Calculated properties

According to PET-OMat-S+D3(BJ) (machine-learned potential), a neutral O vacancy (site 2 of 2) in O2Si in Fddd (36-atom cell, Si-rich) has a defect formation energy of 1.20 eV. At the optB88-vdW level, a neutral Pt vacancy (site 2 of 3) in Pt3S2Se4 in P3m1 (36-atom cell, from the pure elements) (remark: doubtful: it includes the strain energy of another functional's geometry) shows a defect formation energy of 2.32 eV. According to SevenNet-l3i5 (machine-learned potential), a neutral Zr vacancy (site 2 of 2) in HfO8TiZr2 in Pm (24-atom cell, from the pure elements) has a defect formation energy of 15.08 eV. According to PET-OMat-S (machine-learned potential), a neutral Sb vacancy in Zr2Co2PSb in R3m (24-atom cell, from the pure elements) has a defect formation energy of 4.89 eV. According to PBE+D3(BJ), a neutral Se vacancy (next to 3 Nb) in MoNbS2Se2 in P3m1 (24-atom cell, from the pure elements) has a defect formation energy of 2.30 eV. At the PET-OMat-S+D3(BJ) (machine-learned potential) level, a neutral Se vacancy in scheelite-type CaO4Se (24-atom cell, from the pure elements) shows a defect formation energy of 6.16 eV. At the DFT-PBE level, a neutral As antisite on the P site in Al3AsPSb in P3m1 (24-atom cell, from the pure elements) shows a defect formation energy of 0.14 eV. According to PET-OMAD-S (machine-learned potential), a neutral Sb vacancy (next to 3 Se and 3 Te) in Sb2Se2Te in R3m (35-atom cell, from the pure elements) (remark: doubtful: it includes the strain energy of another functional's geometry) has a defect formation energy of 1.45 eV. According to DFT-PBEsol, a neutral Fe vacancy in As2Fe2Sr in I4/mmm (25-atom cell, from the pure elements) has a defect formation energy of 0.51 eV. At the revPBE level, a neutral Y vacancy in N5Sc4Y in C2/m (50-atom cell, from the pure elements) (remark: doubtful: it includes the strain energy of another functional's geometry) shows a defect formation energy of 7.96 eV. At the DFT-PBEsol level, a neutral Ga vacancy in InGa2N3 in I-4m2 (30-atom cell, from the pure elements) shows a defect formation energy of 7.45 eV. According to DFT-PBE, a neutral Be antisite on the Ge site (4-fold site) in Be2CaGe2 in P4/nmm (30-atom cell, from the pure elements) has a defect formation energy of 0.64 eV. At the SevenNet-l3i5 (machine-learned potential) level, a neutral Sc vacancy in a sheet of Sc2SeTe2 (35-atom cell, from the pure elements) shows a defect formation energy of 3.91 eV. According to SevenNet-0 (machine-learned potential), a neutral O vacancy in cubic perovskite O3SrTi (40-atom cell, from the pure elements) has a defect formation energy of 4.93 eV. According to DFT-PBEsol, a neutral C vacancy in CGe7 in P3m1 (32-atom cell, C-rich) (remark: doubtful) has a defect formation energy of -2.19 eV. According to BLYP, a neutral Cr vacancy in CaCrF4 in I4/mcm (24-atom cell, from the pure elements) (remark: doubtful: it includes the strain energy of another functional's geometry) has a defect formation energy of 1.41 eV. According to PET-OMAD-S (machine-learned potential), a neutral S vacancy in TaSnS2 in P63/mmc (32-atom cell, from the pure elements) has a defect formation energy of 3.60 eV. At the PW91 level, a neutral Cd vacancy in cubic CdTe (32-atom cell, Cd-rich) (remark: doubtful: it includes the strain energy of another functional's geometry) shows a defect formation energy of 1.91 eV. According to PET-OMat-S (machine-learned potential), a neutral Zn vacancy in Mg2O3Zn in P-3m1 (24-atom cell, from the pure elements) has a defect formation energy of 5.03 eV. At the DFT-PBEsol level, a neutral Sn vacancy (site 3 of 3) in HfO8Sn3 in Pmmm (24-atom cell, from the pure elements) shows a defect formation energy of 12.63 eV. According to PET-OMat-S (machine-learned potential), a neutral N vacancy (site 7 of 7) in Hf5N7TiZr in Cm (42-atom cell, from the pure elements) has a defect formation energy of 2.98 eV. At the rSCAN level, neutral C in an interstitial position in MgCu2-type Al2Ca (24-atom cell, Al-rich) (remark: doubtful: it includes the strain energy of another functional's geometry) shows a defect formation energy of 1.44 eV. According to DFT-PBEsol, neutral O in an interstitial position in ordered Sn0.25Si0.75 in P-4m2 (32-atom cell, Sn-rich) has a defect formation energy of -3.03 eV. According to SevenNet-l3i5 (machine-learned potential), a neutral P vacancy (next to 6 Hf and 3 Ru) in HfPRu in P31m (27-atom cell, from the pure elements) has a defect formation energy of 3.18 eV.